First-principles data

Cu2Sb-type MnAlGe (P4/nmm), -1% biaxial strain in the (110) plane / DFT (LDA) / net magnetic moment 0.6 μB/atom; vs experiment: unstrained MnAlGe (Cu2Sb type, P4/nmm): saturation moment per atom = 0.567 μB
Co5As (Cmmm, orthorhombic) / rMS-RPBEl / net magnetic moment 1.1 μB/atom
cubic MnZrF6 (Fm-3m), +1% biaxial strain in the (001) plane / DFT-r2SCAN / net magnetic moment 0.6 μB/atom
PdNiBr6 (R-3, rhombohedral) / mBEEF (remark: not the ground state) / net magnetic moment 0.2 μB/atom
PtRuCuAl (P42/mmc, tetragonal) / HISS / net magnetic moment 0.3 μB/atom
ordered CdMnSe0.5Te1.5 (P3m1, trigonal), on the lattice of Cd2Zn2SeTe3 / DFT-PBEsol / net magnetic moment 1.2 μB/atom
KLu2FeO6 (R-3, rhombohedral) / DFT-r2SCAN / net magnetic moment 0.3 μB/atom
ε-triiron nitride / optB88-vdW / net magnetic moment 1.4 μB/atom; vs experiment: saturation moment per atom = 1.51 μB (average per Fe atom)
Co2NiCdN (P4/mmm, tetragonal), on the lattice of Co2NiZnN / r2SCAN+SOC / net magnetic moment 0.6 μB/atom
Co7Cu (Fm-3m, cubic) / DFT (LDA) / net magnetic moment 1.3 μB/atom
L12 PtNi3, +2% biaxial strain in the (110) plane, other dimensions held / DFT-PBEsol / net magnetic moment 0.6 μB/atom; vs experiment: unstrained PtNi3 (Cu3Au type, Pm-3m): saturation moment per atom = 0.415 μB (0 K, ordered state)
Cu3Au-type MnNi3, +1% uniaxial strain along [110] / MVS / net magnetic moment 1.4 μB/atom; vs experiment: unstrained MnNi3 (Cu3Au type, Pm-3m): saturation moment per atom = 1.1 μB (0 K, ordered state)
WMn2Pt (P4/mmm, tetragonal), -0.8% uniaxial strain along [110] / DFT-PBEsol / net magnetic moment 0.5 μB/atom
Pb2Fe2OS2F2 (I4/mmm, tetragonal), at 6 GPa / MS0 / net magnetic moment 0.9 μB/atom
CeAgGe (P63mc, hexagonal) / PBEsol+SOC / net magnetic moment 0.3 μB/atom
BaSrMnWO6 (F-43m, cubic) / mBJ / net magnetic moment 0.5 μB/atom
Sr2MnPbTe4 (P2/m), on the lattice of Sr2CaPbTe4 / DFT-HSE06 / net magnetic moment 0.6 μB/atom
hcp Co (P63/mmc) / DFT (LDA) / net magnetic moment 1.6 μB/atom; vs experiment: saturation moment per atom = 1.7 μB (bulk)
VSnS3Se (P3m1, trigonal), on the lattice of VPtS3Se / rVV10+SOC / net magnetic moment 0.2 μB/atom
MgMnGe (P4/nmm) / DFT-PBEsol / net magnetic moment 0.6 μB/atom
Zr3V3C5N (P4/mmm, tetragonal) / HSE12 / net magnetic moment 0.3 μB/atom
DyIrSi3 (I4mm, tetragonal) / PBEsol+SOC / net magnetic moment 0.9 μB/atom
Gd3GaC (Pm-3m, cubic) / optPBE-vdW / net magnetic moment 4.2 μB/atom
Fe2CuPt (P4/mmm, tetragonal) / BEEF-vdW / net magnetic moment 1.5 μB/atom
Mn2C (I4/mcm, tetragonal) / r2SCAN+SOC / net magnetic moment 1.7 μB/atom
ErCoAg (Imma) / DFT-PBEsol / net magnetic moment 1.1 μB/atom
L21 FeCo2Ga, +1.5% uniaxial strain along [111] / DFT (LDA) / net magnetic moment 1.2 μB/atom; vs experiment: unstrained FeCo2Ga (Fm-3m): saturation moment per atom = 1.29 μB
HfSc2Mn3Ge3 (Amm2, orthorhombic) / HSE12s / net magnetic moment 1.2 μB/atom
TiAgF6 (P-1, triclinic), +0.5% biaxial strain in the (001) plane / BLYP / net magnetic moment 0.1 μB/atom
Fr2MoOI5 (I4mm, tetragonal), -4.5% uniaxial strain along [110], other dimensions held / DFT-HSE06 (remark: not the ground state) / net magnetic moment 0.1 μB/atom
Mn2NiPt9 (P-3m1, trigonal), +0.8% biaxial strain in the (0001) plane / WC / net magnetic moment 0.8 μB/atom
FePt2Ni (P4/mmm), -2.25% uniaxial strain along [001] / HSEsol / net magnetic moment 1.4 μB/atom